First-principles data

* adsorbate-free Ru(0001), C atom (bonded to H, 2 C and Mo; one of 5 alike) of intact adsorbed Mo(C6H6)2, coverage 0.99 per nm²: r2SCAN+rVV10 (remark: partly dissociated, with a bond stretched by over 18%; at best metastable, as a reacted form is lower) C-H bond distance 1.08 angstrom, min. C-C bond distance 1.40 angstrom, longest C–C bond length 1.43 angstrom, C-Mo bond distance 2.33 angstrom, z − z(top heavy atom of the adsorbate-free surface) 3.7 angstrom
* hydroxylated monoclinic HfO2(-111) surface (2.3 terminal OH/nm², 2.3 bridging OH/nm²), C atom (in C7H9Ru; bonded to H, 2 C and Ru; one of 4 alike) of the adsorbed product of the step O-H* + Ru(EtCp)(dmpd) → O-Ru(EtCp)* + Hdmpd (dmpd = 2,4-dimethylpentadienyl), coverage 0.76 per nm²: r2SCAN+rVV10 (remark: the product may have lower forms) C-H bond distance 1.08 angstrom, min. C-C bond distance 1.43 angstrom, longest C–C bond length 1.44 angstrom, C-Ru bond distance 2.11 angstrom, z − z(top heavy atom of the adsorbate-free surface) 2.7 angstrom
* amorphous SiO2 with 4.1 Si-CH3 per nm², C atom (in a molecule with no bond to the surface; bonded to 2 H, N and C; one of 4 alike) of intact adsorbed Hf(NEtMe)4, coverage 0.69 per nm²: r2SCAN+rVV10 (remark: one small patch, and a learned potential made the glass) C-H bond distance 1.10 angstrom, C-N bond distance 1.45 angstrom, internuclear distance of the carbon-carbon bond 1.53 angstrom, z − z(top heavy atom of the adsorbate-free surface) 2.7 angstrom
* dimerized Si(100) (2×1) with a monolayer of F, one on each dimer atom, C atom (in C2H5; bonded to 3 H and C) of reacted GaEt3 (split into C4H10FGa (with F from the slab, with no bond to the surface) and C2H5 (on Si)), coverage 0.85 per nm²: r2SCAN+rVV10 (remark: other products may be lower) C-H bond distance 1.09 angstrom, internuclear distance of the carbon-carbon bond 1.53 angstrom, z − z(top heavy atom of the adsorbate-free surface) 1.3 angstrom
* a-Si3N4 surface at coverages of 4.3 nm⁻² for NH2 and 4.3 nm⁻² for NH, C atom (bonded to H, 2 C and Zr; one of 5 alike) of intact adsorbed ZrCp(NMe2)3, coverage 0.86 per nm²: r2SCAN+rVV10 (remark: one small patch, and a learned potential made the glass; the surface is metastable, as it has a lower form; partly dissociated, with a bond stretched by over 18%; a bond of the surface opens) C-H bond distance 1.08 angstrom, min. C-C bond distance 1.41 angstrom, longest C–C bond length 1.42 angstrom, C-Zr bond distance 2.53 angstrom, z − z(top heavy atom of the adsorbate-free surface) 2.5 angstrom
* Ir(111), with a quarter layer of O in fcc hollows (2×2), C atom (in C5H5Ru; bonded to H, 2 C and Ru; one of 5 alike) of the adsorbed product of the step RuCp2 → Ru(C5H5)* + C5H5*, coverage 0.98 per nm²: r2SCAN+rVV10 (remark: the product may have lower forms) C-H bond distance 1.08 angstrom, internuclear distance of the carbon-carbon bond 1.43 angstrom, C-Ru bond distance 2.20 angstrom, z − z(top heavy atom of the adsorbate-free surface) 3.0 angstrom
* O-terminated TiN(111) (1 ML of O on the sites of the next N layer, with H on one third of the O atoms), C atom (in C6H16N, which has no bond to the surface; bonded to 3 H and C; one of 3 alike) of reacted NEt3 (turned into C6H16N (with H from the slab, with no bond to the surface)), coverage 1.08 per nm²: r2SCAN+rVV10 (remark: an idealized termination; other products may be lower) C-H bond distance 1.09 angstrom, internuclear distance of the carbon-carbon bond 1.52 angstrom, z − z(top heavy atom of the adsorbate-free surface) 2.8 angstrom
* p(2×1)-O/Mo(110) (0.5 ML, threefold hollow), C atom (in C6H16NSi; bonded to 3 H and C; one of 4 alike) of reacted SiH3(NiPr2) (split into C6H16NSi (on O) and H (on Mo)), coverage 0.89 per nm²: r2SCAN+rVV10 (remark: other products may be lower) C-H bond distance 1.09 angstrom, internuclear distance of the carbon-carbon bond 1.53 angstrom, z − z(top heavy atom of the adsorbate-free surface) 4.4 angstrom